Compound; Symmetry; System; Method; Result
CdCl2; -; two-dimensional (2D) nanosheet; DFT-LDA; computed smallest direct gap 3.861 eV
rhombohedral BiScO3; No. 161; -1.5% (0001) biaxial strain; GGA-PBEsol; computed smallest direct gap 3.138 eV
orthorhombic NbTa5IrPt; No. 25; +1% (100) biaxial strain; r²SCAN; "longest distance from Ta to its first shell of neighbours 3.187 Å; strain normal to the (100) plane -0.538 %"
cubic Cu3Ni; No. 221; -; GGA-PBEsol; "density of states within about 0.2 eV of the Fermi level 0.520 states/eV per atom; mean Fermi velocity 4.912 10⁵ m/s; elastic constant C44 98.39 GPa"